First-principles data

r2SCANh run on PrFeO4 (P21/c) finished: formation energy per atom = -2.21 eV/atom
HSE06 run on monoclinic ordered Ga0.5Al1.5O3 (Cm) finished: formation energy per atom = -2.84 eV/atom
r2SCAN run on rhombohedral actinium(III) sulfide (Ac2S3) (R-3c) finished: formation energy per atom = -2.47 eV/atom
r2SCAN run on hexagonal SnNi (P6_3/mmc) finished: formation energy per atom = -0.21 eV/atom; vs expt.: SnNi (phase not stated): formation enthalpy -62.7 kJ/mol (298 K)
r2SCAN+U run on monoclinic NiZnP2O7 (P2_1/c) finished: formation energy per atom = -2.19 eV/atom
HSE06 run on CaScTa2O3N3 (R3) finished: formation energy per atom = -2.25 eV/atom
r2SCAN run on triclinic MgAgF5 (P-1) finished: formation energy per atom = -2.29 eV/atom
r2SCAN run on Chevrel-phase Mo6YbS8 finished: formation energy per atom = -1.04 eV/atom
r2SCAN run on BaCaSiO3(CN2) (Cc) finished: formation energy per atom = -2.23 eV/atom
r2SCAN run on trigonal TiAl2FeN4 (P3m1) finished: formation energy per atom = -1.31 eV/atom
HSE06 run on BaAg2GeS4 (I-42m) finished: formation energy per atom = -0.91 eV/atom
r2SCAN run on tetragonal Ir2Al2Sr4SbAsO6 (P4mm) finished: formation energy per atom = -2.37 eV/atom
r2SCANh run on NdPaO4 (R-3m) finished: formation energy per atom = -4.01 eV/atom
r2SCAN+rVV10 run on triclinic VThO4Br (P-1) finished: formation energy per atom = -3.04 eV/atom
r2SCAN run on orthorhombic ZrBe2O4 (Pba2) finished: formation energy per atom = -3.14 eV/atom
r2SCAN run on cubic Ga4Pt5Ta4 (P-43m) finished: formation energy per atom = -0.54 eV/atom
r2SCAN run on Nb3MnFe4Sb4 (P-43m) finished: formation energy per atom = -0.16 eV/atom
rev-vdW-DF2 run on NaPbP (P63mc) finished: formation energy per atom = -0.22 eV/atom
PBEsol run on trigonal Rh3Ge2 (P-3m1) finished: formation energy per atom = -0.51 eV/atom
r2SCAN+rVV10 run on tetragonal GeSi2 (I-4m2) finished: formation energy per atom = 0.01 eV/atom
r2SCAN run on hexagonal lanthanum monophosphide (LaP) (P6_3/mmc) finished: formation energy per atom = -1.71 eV/atom; vs expt.: LaP (NaCl type, Fm-3m): formation enthalpy -72.2 kcal/mol
r2SCAN run on V3S5 (C2/m) finished: formation energy per atom = -1.14 eV/atom
r2SCAN run on trigonal Sn2Be12O15 (P3m1) finished: formation energy per atom = -2.67 eV/atom
r2SCAN run on orthorhombic RhAlZnO4 (Imma) finished: formation energy per atom = -2.03 eV/atom
r2SCAN run on LiBa3CeMgCd4As7 (Pm) finished: formation energy per atom = -0.96 eV/atom
r2SCAN+U run on monoclinic CuAgO2 (C2/m) finished: formation energy per atom = -0.47 eV/atom
r2SCAN run on ZnAl2GeN4 (P-42m) finished: formation energy per atom = -0.95 eV/atom
r2SCAN run on hexagonal WSi2N4 (P6_3/mmc) finished: formation energy per atom = -1.11 eV/atom
HSE06+D3 run on hexagonal mercury dichloride (HgCl2) (P6_3/mmc) finished: formation energy per atom = -0.57 eV/atom; vs expt.: HgCl2 (HgCl2 type, Pnma): formation enthalpy -55 kcal/mol (298 K)
r2SCANh run on trigonal strontium metatantalate (SrTa2O6) (P-31m) finished: formation energy per atom = -3.27 eV/atom
r2SCAN+rVV10 run on AgIn (Cmcm) finished: formation energy per atom = -0.02 eV/atom
r2SCAN run on Zr5Zn2 (I4/mmm) finished: formation energy per atom = -0.16 eV/atom